Calculated properties

RPA, on RPBE's structures run on (11-20)-oriented rhombohedral La2Ni2Se surface [R-3m, no. 166], sites: 1 finished: N adsorption energy (RPA) = -0.94 eV
RPA, on RPBE's structures run on (111)-oriented cubic NaB6 surface [Pm-3m, no. 221], sites: 1 finished: N adsorption energy (RPA) = -1.07 eV
RPA, on RPBE's structures run on (001)-oriented tetragonal Li2ThGe2 surface [I4/mmm, no. 139], sites: 1 finished: N adsorption energy (RPA) = -0.90 eV